Relaxed structures from a DFT study of Rh on Si's site in SiC (P63mc); 4H polytype, on the hexagonal site of Si

They can include metastable forms, forms that only their symmetry keeps from distorting, and reference structures, such as a clean host or a free molecule. Many lattices were held, and may come from another functional. Learned potentials proposed many of the starting structures, and made any amorphous part.

A supercell with the defect (80 C, 1 Rh and 79 Si atoms, net moment 1 μB), relaxed in HSE06:
160
Lattice="-6.1558 10.6622 0 7.6948 -2.6655 -10.0772 -12.3116 -5.3311 0" pbc="T T T"
Si 0.002 -0.002 -10.076
Si 1.539 2.664 -10.075
Si -3.079 5.325 -10.053
Si -0.003 5.328 -10.075
Si -4.625 2.656 -10.045
Si -1.535 2.657 -10.047
C -6.156 -5.331 -8.194
C -3.076 -5.331 -8.194
C -7.697 -2.665 -8.193
C -4.616 -2.662 -8.195
C -1.535 -2.663 -8.193
C 1.541 -2.665 -8.187
C 4.617 -2.667 -8.19
C -9.235 0 -8.187
C -6.162 0.001 -8.191
C -3.075 0.003 -8.19
C 0.003 0 -8.185
C 3.077 0.001 -8.191
C -10.774 2.664 -8.191
C -7.699 2.662 -8.19
C -4.632 2.656 -8.157
C -1.525 2.658 -8.158
C 1.541 2.665 -8.184
C -6.152 5.332 -8.19
C -3.077 5.342 -8.164
C -0.001 5.331 -8.185
Si -4.617 -6.221 -7.568
Si -6.159 -3.552 -7.571
Si -3.075 -3.552 -7.572
Si 0.001 -3.554 -7.559
Si -7.697 -0.89 -7.56
Si -4.619 -0.881 -7.571
Si -1.539 -0.888 -7.559
Si 1.539 -0.89 -7.558
Si 4.614 -0.89 -7.567
Si -9.237 1.777 -7.559
Si 3.079 1.777 -7.559
Si -7.692 4.44 -7.568
Si -4.618 4.441 -7.551
Si 1.538 4.442 -7.556
Si -0.002 7.108 -7.558
Si -6.165 1.773 -7.546
Si -3.079 1.778 -7.55
Si 0.006 1.773 -7.544
Si -1.539 4.441 -7.549
Si -3.078 7.112 -7.548
C -7.701 -6.221 -5.677
C -9.233 -3.554 -5.663
C -6.16 -3.549 -5.68
C -3.074 -3.548 -5.681
C -10.774 -0.888 -5.66
C -7.697 -0.889 -5.663
C -4.619 -0.873 -5.686
C -1.54 -0.887 -5.662
C 1.537 -0.889 -5.662
C -12.313 1.779 -5.661
C -9.237 1.779 -5.662
C -6.163 1.776 -5.655
C -3.078 1.779 -5.656
C 0.004 1.775 -5.652
C -10.773 4.442 -5.676
C -7.688 4.439 -5.679
C -4.618 4.444 -5.656
C -1.538 4.444 -5.655
C -6.157 7.109 -5.663
C -3.079 7.112 -5.655
Si -6.153 -5.325 -5.068
Si -4.616 -2.658 -5.084
Si -9.233 5.337 -5.073
Si -10.77 -2.665 -5.037
Si -7.694 -2.665 -5.043
Si -1.539 -2.664 -5.044
Si -12.311 0.002 -5.038
Si -9.234 0.002 -5.04
Si -6.156 0.001 -5.045
Si -3.08 0.002 -5.044
Si 0.001 0 -5.037
Si 3.079 0 -5.044
Si -13.85 2.67 -5.04
Si -10.774 2.67 -5.041
Si -7.698 2.669 -5.042
Si -4.619 2.666 -5.038
Si -1.537 2.667 -5.037
Si -6.157 5.332 -5.042
Si -3.077 5.334 -5.037
Si -4.617 7.999 -5.037
C -9.241 -5.334 -3.152
C -4.614 -2.575 -3.226
C -6.155 0.009 -3.154
C -3.076 0.008 -3.153
C -7.69 2.664 -3.152
C -12.378 5.296 -3.196
C -9.163 5.296 -3.206
C -6.148 5.33 -3.151
C -7.691 7.999 -3.15
C -10.772 -2.665 -3.147
C -7.698 -2.664 -3.149
C -12.311 0 -3.148
C -9.234 0.001 -3.149
C -0.001 -0.001 -3.148
C -13.854 2.662 -3.15
C -10.774 2.665 -3.147
C -4.616 2.666 -3.148
C -1.538 2.667 -3.147
C -3.077 5.331 -3.148
C -4.617 7.996 -3.148
Si -10.776 -4.442 -2.519
Si -7.711 -4.436 -2.509
Si -12.31 -1.776 -2.52
Si -9.235 -1.775 -2.519
Si -6.168 -1.768 -2.515
Si -3.062 -1.763 -2.519
Si -13.85 0.886 -2.519
Si -10.771 0.888 -2.519
Si -7.697 0.889 -2.518
Si -4.615 0.892 -2.519
Si -1.536 0.892 -2.52
Si -12.313 3.541 -2.508
Si -9.235 3.541 -2.507
Si -15.39 3.553 -2.519
Si -6.153 3.555 -2.517
Si -3.077 3.554 -2.52
Rh -10.767 6.236 -2.514
Si -7.674 6.228 -2.51
Si -4.611 6.221 -2.518
Si -6.153 8.887 -2.518
C -10.773 -4.444 -0.624
C -12.31 -1.777 -0.625
C -9.23 -1.777 -0.624
C -6.151 -1.78 -0.623
C -13.851 0.887 -0.625
C -10.77 0.89 -0.624
C -7.691 0.887 -0.624
C -4.616 0.888 -0.624
C -1.539 0.887 -0.625
C -15.391 3.553 -0.624
C -12.314 3.551 -0.616
C -9.229 3.553 -0.618
C -6.155 3.554 -0.622
C -3.077 3.553 -0.624
C -13.851 6.216 -0.617
C -7.695 6.217 -0.617
C -4.617 6.219 -0.623
C -9.236 8.88 -0.624
C -6.157 8.883 -0.622
C -10.777 6.203 -0.453
Si -10.772 -2.667 -0.006
Si -7.692 -2.668 -0.001
Si -12.311 0 -0.006
Si -9.231 0 -0.004
Si -6.154 -0.003 -0.001
Si -3.079 -0.004 -0.003
Si -0.002 -0.003 -0.003
Si -13.855 2.663 -0.002
Si -10.771 2.666 0.001
Si -4.617 2.664 -0.003
Si -1.539 2.664 -0.006
Si -15.392 5.328 -0.001
Si -3.08 5.33 -0.004
Si -4.619 7.995 -0.001
